Calculated properties

When WHf2S2Se4 (C2) is calculated with BEEF-vdW, the DOS within ~0.2 eV of EF is 0.656 states/eV per atom.
When MgGaAlSeS2Te (P1) ((001) biaxial strain, ε = -0.8%) is calculated with DFT-r2SCAN, the calculated band gap Eg is 2.55 eV.